Computed values

BaVO3 in Cm | r²SCAN+U shifted to the HSE06 gap | refractive index in the long-wavelength limit 2.75 | ε_inf 7.59 | n at 589 nm 1.82 | Δn (long-wavelength limit) 0.444 | birefringence at 589 nm 0.584 | photon energy at which the direct absorption coefficient reaches 1 μm⁻¹ 1.34 eV
Na2TlPuO6 in P21/c | r²SCAN shifted to the HSE06 gap | refractive index in the long-wavelength limit 2.20 | ε_inf 4.86 | n at 589 nm 2.34 | Δn (long-wavelength limit) 0.094 | birefringence at 589 nm 0.097 | photon energy at which the direct absorption coefficient reaches 1 μm⁻¹ 3.00 eV
K2Pd(NO3)4 in P21/c | r²SCAN shifted to the HSE06 gap | refractive index in the long-wavelength limit 1.62 | ε_inf 2.61 | n at 589 nm 1.65 | Δn (long-wavelength limit) 0.062 | birefringence at 589 nm 0.075 | Abbe coefficient 29
orthorhombic Cu2CdGeS4 | r²SCAN shifted to the HSE06 gap | refractive index in the long-wavelength limit 2.64 | ε_inf 6.95 | n at 589 nm 2.90 | Δn (long-wavelength limit) 0.096 | birefringence at 589 nm 0.209 | photon energy at which the direct absorption coefficient reaches 1 μm⁻¹ 1.77 eV
Mg2PSe in Cmmm | r²SCAN shifted to the HSE06 gap | refractive index in the long-wavelength limit 2.57 | ε_inf 6.62 | n at 589 nm 2.81 | Δn (long-wavelength limit) 0.145 | birefringence at 589 nm 0.147 | photon energy at which the direct absorption coefficient reaches 1 μm⁻¹ 2.17 eV
CsTl3(SeO3)2 in P-3 | r²SCAN shifted to the HSE06 gap | refractive index in the long-wavelength limit 2.00 | ε_inf 4.00 | n at 589 nm 2.07 | Δn (long-wavelength limit) 0.069 | birefringence at 589 nm 0.064 | Abbe coefficient 20
Ba4HfS6 in R-3c | r²SCAN+rVV10 shifted to the HSE06 gap | refractive index in the long-wavelength limit 2.32 | ε_inf 5.37 | n at 589 nm 2.46 | Δn (long-wavelength limit) 0.030 | birefringence at 589 nm 0.034 | Abbe coefficient 11
V(SO4)2Cl in C2/m | r²SCAN+rVV10 shifted to the HSE06 gap | refractive index in the long-wavelength limit 1.96 | ε_inf 3.85 | n at 589 nm 2.24 | Δn (long-wavelength limit) 0.151 | birefringence at 589 nm 0.346 | photon energy at which the direct absorption coefficient reaches 1 μm⁻¹ 2.05 eV
3R-TaSe2 | r²SCAN+rVV10 shifted to the HSE06 gap | refractive index in the long-wavelength limit 4.70 | ε_inf 22.1 | n at 589 nm 2.92 | Δn (long-wavelength limit) 2.086 | birefringence at 589 nm 0.454 | photon energy at which the direct absorption coefficient reaches 1 μm⁻¹ 0.56 eV
K3Lu(PO4)2 in P2_1/m | r²SCAN shifted to the HSE06 gap | refractive index in the long-wavelength limit 1.65 | ε_inf 2.71 | n at 589 nm 1.66 | Δn (long-wavelength limit) 0.014 | birefringence at 589 nm 0.014 | Abbe coefficient 74
CaSnCl6 in C2/m | r²SCAN+rVV10 shifted to the HSE06 gap | refractive index in the long-wavelength limit 1.79 | ε_inf 3.20 | n at 589 nm 1.82 | Δn (long-wavelength limit) 0.017 | birefringence at 589 nm 0.016 | Abbe coefficient 31
BaPu(BO3)2 in R-3 | r²SCAN shifted to the HSE06 gap | refractive index in the long-wavelength limit 1.81 | ε_inf 3.26 | n at 589 nm 1.85 | Δn (long-wavelength limit) 0.112 | birefringence at 589 nm 0.136 | Abbe coefficient 22
Cs2Cr2UO9(NO3)2 in P-1 | r²SCAN shifted to the HSE06 gap | refractive index in the long-wavelength limit 1.81 | ε_inf 3.28 | n at 589 nm 1.86 | Δn (long-wavelength limit) 0.115 | birefringence at 589 nm 0.136 | Abbe coefficient 20
LaYSb2O8 in I-4 | r²SCAN shifted to the HSE06 gap | refractive index in the long-wavelength limit 1.95 | ε_inf 3.82 | n at 589 nm 1.99 | Δn (long-wavelength limit) 0.030 | birefringence at 589 nm 0.031 | Abbe coefficient 36
SrCa2N2 in P-3m1 | r²SCAN shifted to the HSE06 gap | refractive index in the long-wavelength limit 2.26 | ε_inf 5.13 | n at 589 nm 2.41 | Δn (long-wavelength limit) 0.054 | birefringence at 589 nm 0.069 | Abbe coefficient 10
Ca2CdTeO6 in P2_1/c | r²SCAN shifted to the HSE06 gap | refractive index in the long-wavelength limit 1.91 | ε_inf 3.64 | n at 589 nm 1.94 | Δn (long-wavelength limit) 0.015 | birefringence at 589 nm 0.015 | Abbe coefficient 35